Calculated properties

| Formula | Space group | System | Functional | Remark | Result |
|---|---|---|---|---|---|
| rhombohedral RbBrI6 | R-3m, no. 166 | - | r2SCAN meta-GGA | - | hole mass (harmonic mean over directions) 1.552 m_e |
| CsPdC2N2Br | I4/mmm | at 4 GPa | DFT (PBEsol) | - | volume 21.4 Å³ per atom |
| trigonal Sn2AuPd | P-3m1, no. 164 | 2 GPa | r2SCAN meta-GGA | - | elastic Debye temperature 202.6 K |
| trigonal Ag2TiF6 (silver hexafluorotitanate) | P-31m, no. 162 | - | DD-PBE0 | - | calculated smallest direct gap 5.620 eV |
| orthorhombic PdZrGe | Pnma, no. 62 | - | r2SCAN meta-GGA | - | bulk modulus 160 GPa |
| Cr3GaN | Cmcm | - | DFT (PBEsol) | doubtful | longitudinal speed of sound in a polycrystal 6.257 km/s; transverse speed of sound in a polycrystal 3.611 km/s; elastic Debye temperature 539.5 K |
| rhombohedral CSi5 | R32, no. 155 | -1% biaxial strain parallel to (0001) | N12 | - | volume 15.0 Å³ per atom |
| rhombohedral Pd2LaMg | R-3m, no. 166 | - | PET-MAD-S 1.6 (machine-learned potential) | - | bulk modulus 62 GPa |
| tetragonal Tl2VF4 | I4/mmm, no. 139 | - | DFT (PBEsol) | - | formation energy -2.02 eV per atom |
| CuV2Se4 | C2/m | - | PET-OMat-S (machine-learned potential) | - | shear modulus (Hill average) 28.42 GPa; Young's modulus (Hill average) 70.09 GPa; Poisson's ratio (Hill average) 0.233; longitudinal speed of sound in a polycrystal 3.619 km/s; transverse speed of sound in a polycrystal 2.134 km/s; elastic Debye temperature 267.2 K |
| monoclinic C4H4N8 | P21/c, no. 14 | 2 GPa | rVV10 | - | calculated smallest direct gap 2.091 eV |
| Sc4Ru3Pd | I4/mmm | - | r2SCAN meta-GGA | - | volume 16.7 Å³ per atom |
| TiPt7 | I4/mmm | - | DFT-LDA | doubtful: it includes the strain energy of another functional's geometry | formation energy -0.48 eV per atom |
| Sc2IrAgAl4 | Amm2 | - | RPA@r2SCAN | - | formation energy -0.60 eV per atom |
| TaNbCo3Al3 | P4mm | - | MS-B86bl | - | formation energy -0.21 eV per atom |
| cubic Pb3Ba | Pm-3m, no. 221 | - | r2SCAN meta-GGA | - | volume 33.3 Å³ per atom |
| tetragonal Ag5HfMg4 | P4/mmm, no. 123 | - | r2SCAN meta-GGA | - | density 7.442 g/cm³; mean distance to the nearest neighbour 2.865 Å; lattice constant a 3.195 Å; lattice constant c 17.82 Å; mean distance from the Hf site to its 12 nearest neighbours 3.040 Å |
| tetragonal ZnNiY2 | P4/mmm, no. 123 | - | HISS | - | lowest optical phonon at the zone centre (negative if imaginary) 91.58 cm⁻¹ |
| rhombohedral TlIF6 | R-3m, no. 166 | - | mBEEF | - | calculated smallest direct gap 3.916 eV |
| Pb2CdSnS4 | R-3m | - | TM | doubtful: it includes the strain energy of another functional's geometry | formation energy -0.56 eV per atom |
| hexagonal GaNi2Na | P63/mmc, no. 194 | - | PBEsol+DMFT | - | largest lasting moment of a d shell in the paramagnet 0.116 μB; largest instantaneous moment of a d shell 0.970 μB; mass enhancement of the quasiparticles 1.487 |
| trigonal Ni2RhIr7 | P3m1, no. 156 | - | PET-OMat-S (machine-learned potential) | - | bulk modulus 294 GPa |
| orthorhombic Pb2CaTe3 | Immm, no. 71 | - | DFT-LDA | - | formation energy -0.84 eV per atom |
| SiGe | P63mc | - | HSE06 hybrid DFT | - | calculated smallest direct gap 1.468 eV; shear modulus (Hill average) 64.41 GPa; Young's modulus (Hill average) 154.4 GPa; elastic constant C11 179.5 GPa; elastic constant C12 45.59 GPa; elastic constant C13 29.95 GPa |